Computed values

AuPd₅V₂ [I4/mmm] by SevenNet-0 (machine-learned potential) (remark: not the ground state) => transverse elastic wave velocity in the polycrystal 2.226 km/s, Debye temperature ΘD from the average sound velocity 300.1 K
RuNi3SiGe [Pm] by PET-OMat-S (machine-learned potential) => transverse elastic wave velocity in the polycrystal 2.548 km/s, Debye temperature ΘD from the average sound velocity 371.5 K
CoFe₄Pt₃ [I4/mmm] by PBEsol => transverse elastic wave velocity in the polycrystal 2.660 km/s, Debye temperature ΘD from the average sound velocity 378.1 K
CoGe₃Hf₃Pt₂ [Amm2] by SevenNet-l3i5 (machine-learned potential) => transverse elastic wave velocity in the polycrystal 2.006 km/s, Debye temperature ΘD from the average sound velocity 264.3 K
Al₃HfNiPt₂Ti₂ [Amm2] by PBEsol => transverse elastic wave velocity in the polycrystal 2.742 km/s, Debye temperature ΘD from the average sound velocity 366.5 K
Ag₃Sc₃Se₂Te₄ [C2/m] by r2SCAN => transverse elastic wave velocity in the polycrystal 1.817 km/s, Debye temperature ΘD from the average sound velocity 207.8 K
Co4Pd [P-3m1] by r2SCAN => transverse elastic wave velocity in the polycrystal 2.925 km/s, Debye temperature ΘD from the average sound velocity 429.8 K
CuNi₃Ru₂W₂ [Fmmm] by MACE-MPA-0 (machine-learned potential) => transverse elastic wave velocity in the polycrystal 2.865 km/s, Debye temperature ΘD from the average sound velocity 407.2 K
Al₆HfSc₃Zn₂ [R3m] by PET-OMAD-S (machine-learned potential) => transverse elastic wave velocity in the polycrystal 3.685 km/s, Debye temperature ΘD from the average sound velocity 470.6 K
AlCd₂Ga₆Pd₆ [R-3] by MACE-MPA-0 (machine-learned potential) => transverse elastic wave velocity in the polycrystal 1.834 km/s, Debye temperature ΘD from the average sound velocity 236.0 K
Pd14BiPbAs4 [Cmmm] by MACE-MPA-0 (machine-learned potential) => transverse elastic wave velocity in the polycrystal 1.743 km/s, Debye temperature ΘD from the average sound velocity 225.8 K
As₈GeSi₂SnZn₄ [P1] by PET-OMat-S (machine-learned potential) => transverse elastic wave velocity in the polycrystal 2.568 km/s, Debye temperature ΘD from the average sound velocity 295.7 K
Ba2CN2I2 [C2/m] by PBEsol => transverse elastic wave velocity in the polycrystal 1.389 km/s, Debye temperature ΘD from the average sound velocity 152.2 K
BaIn₆Mg₂Sr [C222] by PET-OMat-S (machine-learned potential) => transverse elastic wave velocity in the polycrystal 1.902 km/s, Debye temperature ΘD from the average sound velocity 203.4 K
Be₂STe₃Zn₂ [Cm] by PET-OMat-S (machine-learned potential) => transverse elastic wave velocity in the polycrystal 2.366 km/s, Debye temperature ΘD from the average sound velocity 272.8 K
As₂BiGa₄P [P-42m] by SG4 => transverse elastic wave velocity in the polycrystal 2.398 km/s, Debye temperature ΘD from the average sound velocity 276.1 K